First-principles data

clean GaN(10-10) slab, 0.99 nm² cell
functional: r2SCAN+rVV10
HOMO level of the slab's upper half relative to vacuum: -5.87 eV
lowest unoccupied eigenvalue of the upper half of the slab, aligned to the vacuum level: -3.91 eV

restructured β-Ga2O3(010) surface, fluorinated with terminal and bridge-bonded F, onto which 4.4 HF per nm² have been adsorbed, 1.37 nm² cell
functional: r2SCAN+rVV10
remark: a rebuilt layer, which a real surface needn't reach
HOMO level of the slab's upper half relative to vacuum: -8.21 eV
lowest unoccupied eigenvalue of the upper half of the slab, aligned to the vacuum level: -4.81 eV

InP(110) (initially clean) + 2.0 HCl(ads) per nm², 1.47 nm² cell
functional: r2SCAN+rVV10
remark: this method missed its lab check on level shifts
HOMO level of the slab's upper half relative to vacuum: -6.17 eV
lowest unoccupied eigenvalue of the upper half of the slab, aligned to the vacuum level: -4.67 eV

previously adsorbate-free noncrystalline HfO2 surface in which 10.0 oxygen atoms per nm² have been exchanged for sulfur, 1.20 nm² cell
functional: HSE06//r2SCAN+rVV10
remark: a rebuilt layer, which a real surface needn't reach; one patch of a glass that a learned potential made; the slab may be too thin
HOMO level of the slab's upper half relative to vacuum: -7.15 eV
lowest unoccupied eigenvalue of the upper half of the slab, aligned to the vacuum level: -4.36 eV

restructured a-Si3N4 with NH2 and NH groups after adsorption of 6.9 HCl molecules per nm², 1.16 nm² cell
functional: r2SCAN+rVV10
remark: a rebuilt layer, which a real surface needn't reach; one patch of a glass that a learned potential made
HOMO level of the slab's upper half relative to vacuum: -5.79 eV
lowest unoccupied eigenvalue of the upper half of the slab, aligned to the vacuum level: -1.42 eV

restructured a-SiO2 terminated by free OH after adsorption of 5.5 HCl molecules per nm², 1.45 nm² cell
functional: r2SCAN+rVV10
remark: a rebuilt layer, which a real surface needn't reach; one patch of a glass that a learned potential made
HOMO level of the slab's upper half relative to vacuum: -7.84 eV
lowest unoccupied eigenvalue of the upper half of the slab, aligned to the vacuum level: -2.16 eV

initially bare anatase TiO2(101), after replacing 0.9 O per nm² by S, 1.16 nm² cell
functional: HSE06//r2SCAN+rVV10
HOMO level of the slab's upper half relative to vacuum: -7.32 eV
lowest unoccupied eigenvalue of the upper half of the slab, aligned to the vacuum level: -4.76 eV

initially bare Si0.5Ge0.5(100), with buckled dimers (p(2×2)), after adsorbing 1.6 Br per nm², 1.23 nm² cell
functional: HSE06//r2SCAN+rVV10
remark: one random arrangement of the alloy; r2SCAN+rVV10 missed its lab check on level shifts
HOMO level of the slab's upper half relative to vacuum: -5.67 eV
lowest unoccupied eigenvalue of the upper half of the slab, aligned to the vacuum level: -4.71 eV

AlN(10-10), with one F on each top Al and one H on each top N, after adsorbing 8.6 HF per nm², 0.93 nm² cell
functional: HSE06//r2SCAN+rVV10
remark: a rebuilt layer, which a real surface needn't reach
HOMO level of the slab's upper half relative to vacuum: -8.08 eV
lowest unoccupied eigenvalue of the upper half of the slab, aligned to the vacuum level: -2.02 eV

a rearranged form of amorphous Al2O3 with OH, after adsorbing 3.6 HCl per nm², 1.11 nm² cell
functional: r2SCAN+rVV10
remark: a rebuilt layer, which a real surface needn't reach; one patch of a glass that a learned potential made
HOMO level of the slab's upper half relative to vacuum: -8.04 eV
lowest unoccupied eigenvalue of the upper half of the slab, aligned to the vacuum level: -2.57 eV

otherwise bare amorphous InGaZnO4 slab carrying 1.7 adsorbed HCl per nm², 1.16 nm² cell
functional: r2SCAN+rVV10
remark: a rebuilt layer, which a real surface needn't reach; one patch of a glass that a learned potential made
HOMO level of the slab's upper half relative to vacuum: -7.23 eV
lowest unoccupied eigenvalue of the upper half of the slab, aligned to the vacuum level: -5.47 eV

Si(100)-(2×1), with one Cl on each dimer atom, after replacing 1.7 Cl per nm² by F, 1.18 nm² cell
functional: HSE06//r2SCAN+rVV10
remark: r2SCAN+rVV10 missed its lab check on level shifts
HOMO level of the slab's upper half relative to vacuum: -6.64 eV
lowest unoccupied eigenvalue of the upper half of the slab, aligned to the vacuum level: -4.92 eV